First-principles data

RPBE//rev-vdW-DF2 predicts that RhCp(CO)2 adsorbed on Rh(111) precovered with 5.1 H per nm² (1.57 nm² surface supercell) (remark: the same calculation in rev-vdW-DF2 missed its lab check on clean surfaces) has an adsorption energy, with more negative values meaning stronger binding of -1.32 eV.
r2SCAN+rVV10 predicts that SeEt2 adsorbed on hydroxylated α-Al2O3(0001), with 15.3 bridging OH per nm² (adsorbed as the whole molecule, 0.73 per square nanometre) (remark: not checked against measurements) has an Ead (negative values indicate attraction to the surface) of -0.70 eV.
r2SCAN+rVV10 predicts that HfF₄ on the TiN(111) surface passivated by a complete layer of NH where the next N layer would be (adsorbed as the whole molecule, 1.08 per square nanometre) (remark: not checked against measurements; an idealized termination) has an Ead (negative values indicate attraction to the surface) of -1.46 eV.
ωB97M-V//r2SCAN+rVV10 predicts that Zr(NMe2)4 adsorbed on fluorinated monoclinic ZrO2(-111), with 18.0 F per nm² (adsorbed as the whole molecule, 0.75 per square nanometre) (remark: not checked against measurements; the surface is metastable, as it has a lower form; a bond of the surface opens) has an Ead (negative values indicate attraction to the surface) of -2.81 eV.